* HfWRuC in P-6m2, #187, neutral H interstitial defect, supercell size: 32 atoms: TASK average DOS within approximately ±0.4 eV of the Fermi level 0.440 states/eV per atom
* Nb2TiVO8 in Imm2, #44, F-on-O substitution (site 1 of 4), on 1 of 24 sublattice sites: r²SCAN ΔE_sub -0.30 eV
* RuRh2Co2Al5 in Cm: GAM (remark: doubtful: it includes the strain energy of another functional's geometry) formation energy from the elements -0.77 eV atom⁻¹
* Pd6Se7Cl in Pm, #6, close dopant pair: r²SCAN average DOS within approximately ±0.4 eV of the Fermi level 0.560 states/eV per atom, defect–defect interaction energy (negative if attractive) 0.074 eV
* Pt4PdCu4 in I4/mmm: PET-OMAD-S (machine-learned potential) compression modulus 209 GPa
* PtSi4P4 in P1, #1: SevenNet-l3i5 (machine-learned potential) arithmetic mean of the Voigt and Reuss shear moduli 41.78 GPa, Hill Young's modulus EH 110.3 GPa, ν_VRH 0.321
* (11-20)-oriented AgAuCuSn surface in P3m1, #156, 4.2-Å-thick slab: PBEsol (remark: doubtful) average DOS within approximately ±0.2 eV of the Fermi level 0.350 states/eV per atom
* LaScO3 in P-6m2: LDA (remark: doubtful: it includes the strain energy of another functional's geometry) formation energy from the elements -3.55 eV atom⁻¹
* V3Mo2Ru in Cmmm, #65: PBEsol Debye temperature derived from elastic moduli 477.8 K
* Ca4Se3 in R-3m, (10-11) surface, 3.5 Å film: r²SCAN (remark: doubtful) average DOS within approximately ±0.2 eV of the Fermi level 0.467 states/eV per atom
* (110)-oriented CoPd2 surface in Immm, #71, 10.9-Å-thick slab: r²SCAN work function Φ 4.85 eV
* ZnGa5O8 in I-4m2, neutral O vacancy (next to 3 Ga and 1 Zn), 28-atom cell, from the pure elements: HSE06 (remark: doubtful: it includes the strain energy of another functional's geometry) formation energy 5.05 eV
* FrAg3S2 in P-3m1, #164, neutral vacant S site, supercell size: 36 atoms: r²SCAN average outward relaxation of the first-neighbor shell around the defect 0.009 Å, largest displacement magnitude among host-lattice atoms 0.252 Å
* GeSiN2O in Cc, #9: PBEsol formation energy from the elements -1.14 eV atom⁻¹
* Ca2IrCuN in P4/mmm, neutral Cu vacancy, 30-atom cell: r²SCAN average outward relaxation of the first-neighbor shell around the defect 0.011 Å, largest displacement magnitude among host-lattice atoms 0.028 Å
* Sc2Rh6B in Fm-3m, #225, neutral antisite Sc on the Rh sublattice, supercell size: 36 atoms: r²SCAN average DOS within approximately ±0.4 eV of the Fermi level 0.660 states/eV per atom